r2SCAN+U gives tetragonal Sr₃TiVO₇ [I4mm] an enthalpy of formation of -3.20 eV/atom.